Computed values

DFT (PBEsol) gives GeC2N4 (space group Pn-3m, No. 224) (lattice fixed to that of SiC2N4) (remark: without LO-TO splitting) a maximum zone-center phonon frequency (no LO-TO splitting) of 2618 cm^-1.
MACE-MPA-0 (machine-learned potential) predicts that the Pt-Au-Al compound Pt3AuAl8 (space group Pm-3m, No. 221) (remark: without LO-TO splitting) has a maximum zone-center phonon frequency (no LO-TO splitting) of 303 cm^-1.
DFT (PBEsol) predicts that Zn2InNO2 (space group Cmc21) (remark: without LO-TO splitting) has a maximum zone-center phonon frequency (no LO-TO splitting) of 589 cm^-1.
GFN1-xTB (tight binding) gives Pb7ZnTe8 (space group Pmmm) (remark: without LO-TO splitting) a maximum zone-center phonon frequency (no LO-TO splitting) of 163 cm^-1.
r2SCAN meta-GGA gives Y2In2AlN5 (yttrium indium aluminum nitride) (space group R-3m, No. 166) (+4.5% [0001]/[11-20] shear strain) (remark: without LO-TO splitting) a maximum zone-center phonon frequency (no LO-TO splitting) of 648 cm^-1.
MACE-MPA-0 (machine-learned potential) gives TiVGe (space group I4/mmm) (-0.5% uniaxial strain along [100]) (remark: without LO-TO splitting) a maximum zone-center phonon frequency (no LO-TO splitting) of 275 cm^-1.
DFT (PBEsol) gives LuCuO2 (lutetium copper oxide) (space group R-3m, No. 166) ((10-10) in-plane biaxial strain of -1%) (remark: without LO-TO splitting) a maximum zone-center phonon frequency (no LO-TO splitting) of 702 cm^-1.
r2SCAN meta-GGA predicts that Be2Zn3Se4Te (space group R3m, No. 160) ((11-20) in-plane biaxial strain of -2%) (remark: without LO-TO splitting) has a maximum zone-center phonon frequency (no LO-TO splitting) of 557 cm^-1.
DFT (PBEsol) gives CaNiC2 (calcium nickel carbide) (space group Amm2, No. 38) (remark: without LO-TO splitting) a maximum zone-center phonon frequency (no LO-TO splitting) of 1511 cm^-1.
PET-MAD-S 1.6 (machine-learned potential) predicts that Li2MgCdBiSb (space group Pmm2) (+5.4% shear strain between [001] and [100]) (remark: without LO-TO splitting) has a maximum zone-center phonon frequency (no LO-TO splitting) of 312 cm^-1.
DFT (PBEsol) predicts that ordered In0.25Ga0.75P0.5As0.5 (space group R3m, No. 160) (+2.25% [0001]/[1-100] shear strain) (remark: without LO-TO splitting) has a maximum zone-center phonon frequency (no LO-TO splitting) of 357 cm^-1.
MACE-MPA-0 (machine-learned potential) predicts that the Ta-V-Mn compound Ta2V3Mn (space group R-3m, No. 166) (remark: without LO-TO splitting) has a maximum zone-center phonon frequency (no LO-TO splitting) of 252 cm^-1.
r2SCAN meta-GGA gives α-ThSi2-type lanthanum digermanide (space group I4_1/amd, No. 141) (under uniaxial strain of +1.5% in the [001] direction) (remark: without LO-TO splitting) a maximum zone-center phonon frequency (no LO-TO splitting) of 201 cm^-1.
MACE-MPA-0 (machine-learned potential) predicts that KCuGaBO4 (space group I-4, No. 82) (remark: without LO-TO splitting) has a maximum zone-center phonon frequency (no LO-TO splitting) of 826 cm^-1.
PET-OMat-S (machine-learned potential) gives the Ca-La-Ag compound CaLaAg4 (space group Imm2, No. 44) (remark: without LO-TO splitting) a maximum zone-center phonon frequency (no LO-TO splitting) of 155 cm^-1.
r2SCAN meta-GGA predicts that the Y-Li-Ag compound YLi4Ag (space group F-43m, No. 216) (remark: without LO-TO splitting) has a maximum zone-center phonon frequency (no LO-TO splitting) of 531 cm^-1.